Computed values

## a-InGaZnO₄ (low density, 5.24 g/cc), O atom (of those within 4 Å) whose 1s level changes most at an O vacancy (charge +2)
r2SCAN with half a core hole results
remark: such values missed their lab check; a learned potential made the glass; most sites include a lasting rearrangement of the glass
photon energy at which the O K-edge absorption cross-section rises to 0.25 Mb (mean of 16 sites, 1 eV broadening, calibrated on the experimental ZnO peak): 531.66 eV
O K-edge XANES onset energy (minimum across 16 sites, 0.25 Mb cross-section criterion, 1 eV broadening, energy scale aligned with the measured ZnO peak): 530.61 eV
O K-edge XANES onset energy (maximum across 16 sites, 0.25 Mb cross-section criterion, 1 eV broadening, energy scale aligned with the measured ZnO peak): 532.56 eV
1σ spread in the O K-edge onset energy across 16 sites: 0.61 eV
spectral center of mass of the oxygen K-edge XAS within 528–548 eV, after 1 eV broadening and alignment to the measured ZnO peak, mean over 16 sites: 538.70 eV
min E_centroid across 16 sites for O K-edge XAS (528–548 eV, 1 eV broadening, calibrated on the measured ZnO peak): 538.27 eV